RuCaB (space group P4/nmm, no. 129) was studied in PBEsol with the coupling to phonons, where its electronic heat capacity coefficient γ_el equals 5.70 mJ/(mol K²). Within PBEsol with the coupling to phonons, OsV2Ta (space group F-43m, no. 216) is found to have an electronic heat capacity coefficient γ_el of 5.85 mJ/(mol K²).